DFT results

Formula; Symmetry; Case; Method; Remark; Result
Li2B6O9F2; Cc; O on the F site, site 4a at 0.27 0.36 0.15; r2SCAN with HSE06 band edges; further charges may be stable; PL FWHM (300 K, electron capture, initial charge 0) 0.99 eV
Y4PTe3; Cmmm; (201) face, Y-terminated, with Y2PTe3 beneath; r2SCAN+rVV10; -; directionally averaged tensile surface stress 1.6 N/m
MgxCu1−xWO4 (x = 0.875); P2/c; randomly mixed alloy; DFT (r2SCAN); -; cell volume per atom 10.9 Å³/atom
GaAl3O6; R-3; (10-11) face, AlO-terminated, with O and AlO beneath, from the bulk band edges; hybrid DFT (HSE06); -; ionization potential (IP) 8.14 eV
A15 triniobium aluminide; -; isolated Co solute atom; DFT (r2SCAN); "it replaces Al; with a chemical potential of -1.05 eV for the replaced atom"; ΔH_sol (elemental solute reference) -0.32 eV
Ag2CdSiTe2Se2; C2; N on Te's site, in the growth that favours it most; r2SCAN+rVV10 with HSE06 band edges; -; "ΔEf(q = 0) with the Fermi energy at the VBM 3.83 eV; ΔEf(q = -1) with the Fermi energy at the VBM 3.90 eV"
monoclinic ZrO2; P21/c; Ca on Zr's site next to interstitial H; hybrid DFT (HSE06); "the host may rearrange around Ca_Zr–H_i(+1); the host may rearrange around Ca_Zr(0)"; binding energy of the complex (Ca_Zr[0] + H_i[+1] → (Ca_Zr–H_i)[+1], isolated defects minus complex) 0.44 eV
Sr3Sn2O7; Cmcm; one tin and one strontium atom with their lattice sites swapped, charge: 0; DFT (r2SCAN); -; antisite pair formation energy (nearby sites) 3.91 eV
A-lanthanum sesquioxide; -; complex of La-site Al and O-site N; hybrid DFT (HSE06); -; "magnetic moment (q = +4) 1 μ_B; magnetic moment (q = +2) 1 μ_B; magnetic moment (q = -1) 0 μ_B"
Bi2Mo3O12; P21/c; F on O's site, site 4e at 0.38 0.21 0.43; hybrid DFT (HSE06); further charges may be stable; "(+1/0) CTL above the VBM 2.84 eV; (+1/0) CTL below the CBM 0.84 eV"
Ba(N3)Cl; P2_1/m; (011) face, terminated by 3 N, with Cl beneath; DFT (r2SCAN); -; Δz of surface N (positive away from the slab center) -0.18 Å
barium hexatitanate; P-1; (111) face, O-terminated, with 2 O and Ti beneath; DFT (r2SCAN); -; γ_surf 0.89 J m⁻²
calcium zirconium trioxide; R-3c; (10-11) face, O-terminated, with Zr beneath, from the bulk band edges; hybrid DFT (HSE06); -; electron affinity 2.10 eV
CuNbO3; P2_1/c; Cu vacancy, in the growth that favours it most; r2SCAN with HSE06 band edges; further charges may be stable; ΔEf(q = -1) with the Fermi energy at the VBM 0.70 eV
cupric triflate; P-1; (100) face, CS-terminated, with OF beneath, from the bulk band edges; r2SCAN+rVV10; -; ionization potential (IP) 6.64 eV
Mg3Nb6O11; P-3m1; O-site N, site 3f at 0.5 0 0.5, in the growth that favours it most; r2SCAN with HSE06 band edges; further charges may be stable; ΔEf(q = -1) with the Fermi energy at the VBM 1.30 eV
cubic scandium sesquioxide; Ia-3; complex of O-site N and Sc-site Zr; hybrid DFT (HSE06); -; "metastable (+4/+3) CTL above the VBM 0.77 eV; metastable (+4/+3) CTL below the CBM 4.93 eV; metastable (0/−1) CTL above the VBM 5.53 eV; metastable (0/−1) CTL below the CBM 0.17 eV; metastable (−1/−2) CTL above the VBM 5.42 eV; metastable (−1/−2) CTL below the CBM 0.27 eV"
Ba8Al10O5(BO3)12; P-1; N on O's site, site 2i at 0.2 0.85 0.33; DD-RSH-CAM; -; "(0/−1) CTL above the VBM 4.63 eV; (0/−1) CTL below the CBM 4.01 eV"
thortveitite-type dimagnesium diphosphate; -; O-site C, site 2c at 0 0 0.5; r2SCAN with HSE06 band edges; -; "(−1/−2) CTL above the VBM 4.47 eV; (−1/−2) CTL below the CBM 3.03 eV"
Mn3Co4Al; I4/mmm; (101) face, Co-terminated, with Al beneath; DFT (r2SCAN); -; work function φ 4.39 eV
In2Ti2O7; C2/m; In on the Ti site, in the growth that favours it most; r2SCAN with HSE06 band edges; -; "ΔEf(q = +3) with the Fermi energy at the VBM 0.04 eV; ΔEf(q = +2) with the Fermi energy at the VBM -0.31 eV; ΔEf(q = -1) with the Fermi energy at the VBM 3.88 eV"
chromic fluoride; R-3c; (11-20) face, terminated by 2 F, with F beneath, from the bulk band edges; r2SCAN+U; -; electron affinity 5.43 eV
Nd3TaO7; C222_1; (001) face, O-terminated, with O and NdTa beneath, from the bulk band edges; hybrid DFT (HSE06); 4f levels left out; ionization potential (IP) 6.65 eV
MgPTe3; R-3; -; r2SCAN+rVV10; -; "E_exf 16.4 meV/Å²; exfoliation energy per atom 69 meV atom⁻¹; ionisation energy of the monolayer 5.54 eV; monolayer EA 4.28 eV"
Zn2MoO4(SeO3); P21; (101) surface, ending in O over O, Se (out of MoOSe), MoO (out of MoOSe), 2 O, ZnO2 and Zn; DFT (r2SCAN); -; γ_surf 0.50 J m⁻²
Rb2Li14Pb3O14; Immm; O-site F, site 8m at 0.29 0 0.25; hybrid DFT (HSE06); further charges may be stable; "(+1/0) CTL above the VBM 2.81 eV; (+1/0) CTL below the CBM 0.61 eV; (0/−1) CTL above the VBM 2.93 eV; (0/−1) CTL below the CBM 0.50 eV"
stannite AZTS; -; Zn-site Al; r2SCAN with HSE06 band edges; -; "(+1/0) CTL above the VBM 1.32 eV; (+1/0) CTL below the CBM 0.02 eV"
UH8C14O6; C2/m; -; r2SCAN+rVV10; -; "theoretical bandgap in the monolayer limit 2.28 eV; theoretical single-layer band gap including spin-orbit interaction 2.10 eV"
In8As7P; F-43m; H interstitial; r2SCAN+rVV10 with HSE06 band edges; -; "(+1/0) CTL above the VBM 0.53 eV; (+1/0) CTL below the CBM 0.00 eV"
y-YPS; -; (010) face, terminated by a half layer of Y, with 2 O beneath, from the bulk band edges; hybrid DFT (HSE06); -; electron affinity -0.85 eV
hcp cobalt metal; -; vacancy-mediated Au diffusion on the Co sublattice; DFT (r2SCAN); In r2SCAN this host's supercell distorts by itself, as its close-packed layers shift by about 0.02 Å into pairs, which gains about 0.3 eV; "migration barrier for 3D diffusion 0.93 eV; maximum E_saddle among steps that move the dopant 0.69 eV; activation energy for diffusion 2.42 eV"
HfTiN2; P4/mmm; (110) surface, ending in HfTiN2 over HfTiN2; DFT (r2SCAN); -; directionally averaged tensile surface stress 3.6 N/m